At the optB88-vdW//rev-vdW-DF2 level, cyclo[CH2CH2CH2CH2CH]* on Rh(100) (remark: the same calculation in rev-vdW-DF2 missed its lab check; some starts fell apart, so it may be short-lived) shows an energy of formation from CH4(g) and H2(g) of 3.19 eV.
At the RPBE//rev-vdW-DF2 level, atomic H adsorbed on Ru/Si-terminated CsCl-type RuSi(110) precovered with 12.3 H per nm² (in-plane cell area 0.97 nm²) (remark: the same calculation in rev-vdW-DF2 missed its lab check on clean surfaces) shows a formation energy relative to H2(g) of 0.07 eV and a ΔE_ads relative to the clean surface (positive = weaker adsorption) of 0.16 eV.
At the HSE06 level, missing oxygen atom in amorphous In-Si oxide with an In-to-Si atomic ratio of 5:1 (site-averaged (7 sites, 4 In per O site), EF = CBM, vs ½O2) (remark: a learned potential made the glass; not checked against measurements) shows an E_form, charge state +2 of 2.63 eV.
At the RPBE//rev-vdW-DF2 level, OOH adsorbed on Ru(0001) precovered with 2.9 PF3 per nm² (1.02 nm² cell) (remark: the same calculation in rev-vdW-DF2 missed its lab check on clean surfaces; an adsorbed state may be short-lived) shows an energy of formation from H2O(g) and H2(g) of 3.32 eV.
At the r²SCAN+rVV10//rev-vdW-DF2 level, CH2OH adsorbed on CO-precovered Mo(110) with 12.5 CO per nm² (in-plane cell area 1.12 nm²) (remark: the same calculation in rev-vdW-DF2 missed its lab check on clean surfaces) shows a formation energy relative to CH4(g), H2O(g) and H2(g) of 1.21 eV and a ΔE_ads relative to the clean surface (positive = weaker adsorption) of 0.75 eV.
According to RPBE//rev-vdW-DF2, CH3CH2CH2CH adsorbed on Al/Cu-terminated θ-CuAl2(101) (remark: the same calculation in rev-vdW-DF2 missed its lab check) has an energy of formation from CH4(g) and H2(g) of 3.99 eV.
At the HSE06+D3(BJ) level, an O vacancy near the interface between amorphous HfO2 and monolayer WSe2, HfO2 on top (a-HfO2, distance to interface 1: 3.2 Å, site coordination: 3 Hf, EF = E_VBM(ML WSe2), reference: O2 molecule) (remark: one site in one model; a nearby site is lower; a lower state of another sort isn't counted; the defect moves or rebonds away from this site; a lower structure may be missing; not checked against measurements) shows an E_form(q = +2) of 2.94 eV.
At the rev-vdW-DF2 level, CH2CH adsorbed on the Si-terminated HfSi(210) surface (b < c < a) (remark: this method missed its lab check) shows an energy of formation from CH4(g) and H2(g) of 1.62 eV.
According to optB88-vdW//rev-vdW-DF2, SiHI2 adsorbed on Ni-terminated δ-Ni2Si(100) (axes b < a < c) precovered with 13.4 Si per nm² (1.05 nm² cell) (remark: the same calculation in rev-vdW-DF2 missed its lab check on clean surfaces; the surface itself rearranges) has a formation energy relative to HI(g), SiH4(g) and H2(g) of -2.79 eV.
According to HSE06 (relaxed in HSE06), interstitial F in amorphous In-Ga-Zn oxide (In:Ga:Zn = 1:3:2) (at a site where it rests at charge -1 as a fluoride ion, with F bonded to Zn at 1.95 Å, Ga at 1.98 Å, Fermi level at the conduction band minimum, against ½F2) (remark: a learned potential made the glass; not checked against measurements; one site in one model) has an E_form, charge state -1 of -3.49 eV.
At the RPBE//rev-vdW-DF2 level, CH3C(CH3)NC(CH3)NCH(CH2)CH2 adsorbed on the Al-terminated NiAl(100) surface (remark: the same calculation in rev-vdW-DF2 missed its lab check) shows a formation energy relative to CH4(g), NH3(g) and H2(g) of 7.66 eV.
According to optB88-vdW//rev-vdW-DF2, adsorbed CH2CCHC on Ir(100) (remark: the same calculation in rev-vdW-DF2 missed its lab check) has an energy of formation from CH4(g) and H2(g) of 3.64 eV.